We ran r2SCAN+rVV10 on Rb3LiCe2S6 (C2/m) and found that its volume is 27 Å3/atom.

We ran r2SCAN+rVV10 on Hg₃Te₂Br₂ (No. 199) and found that its splitting of the top two valence bands is 0.03 eV.

We ran r2SCAN on NaPH (P1) and found that its non-SOC r2SCAN band gap is 2.33 eV.

When C₆H₄BClFIO₂ (No. 2) is calculated with r2SCAN+rVV10, the convex hull distance ΔE_hull is 357 meV atom⁻¹, the cohesive energy Ec is 4.94 eV/atom, the density is 2.51 g/cc and the formation enthalpy with spin-orbit coupling is -0.491 eV/atom.

When HfFe4B (P6/mmm) is calculated with r2SCAN, the EFG Vzz (B) is -0.89 ×10²¹ V/m², the ηQ(B) is 0.00, the B quadrupolar coupling constant CQ (absolute value) is 0.873 MHz and the highest pure quadrupole resonance frequency of boron is 0.437 MHz.

We ran HSE06 on barium tin antimonide (Ba₂SnSb₂) (No. 71) and found that its bandgap calculated with spin–orbit coupling (SOC) is 0.00 eV.

When V₃W₃Sn₂ intermetallic (No. 155) is calculated with r2SCAN, the CIELAB lightness is 81, the a* coordinate in CIELAB color space is 1, the b* value is 1 and the C* (CIELAB color) is 1.

We ran r2SCAN on Hf₂Mn₃Ni intermetallic (No. 166) and found that its slope of ln(magnetic moment) vs. ln(volume) is 1.07 and its hydrostatic bulk modulus is 114 GPa.

We ran r2SCAN on Sr₂CaNi₉ intermetallic (No. 166) and found that its EFG Vzz (Sr) is -1.41 ×10²¹ V/m², its ηQ(Sr) is 0.00, its Sr quadrupolar coupling constant CQ (absolute value) is 10.4 MHz, its highest pure quadrupole resonance frequency of strontium is 1.73 MHz, its EFG Vzz (Ca) is 3.29 ×10²¹ V/m² and its ηQ(Ca) is 0.00.

When Cs₂LiLa(BO₃)₂ (No. 57) is calculated with r2SCAN, the Li quadrupolar coupling constant CQ (absolute value) is 0.110 MHz, the highest pure quadrupole resonance frequency of lithium is 0.056 MHz, the EFG Vzz (La) is -17.2 ×10²¹ V/m², the ηQ(La) is 0.31, the La quadrupolar coupling constant CQ (absolute value) is 85.8 MHz and the highest pure quadrupole resonance frequency of lanthanum is 18.2 MHz.

When scandium hydride (Sc₂H) (No. 33) is calculated with r2SCAN, the magnetization is 0.065 T and the degree of spin polarisation at the Fermi energy is -6 %.

We ran r2SCAN on PuRuSi (Pnma) and found that its N_6d(EF) of Pu in states/(eV·Pu atom) is 0.28, its N_5f(EF) of Pu in states/(eV·Pu atom) is 1.03, its N_4d(EF) of Ru in states/(eV·Ru atom) is 0.36 and its N_3p(EF) of Si in states/(eV·Si atom) is 0.16.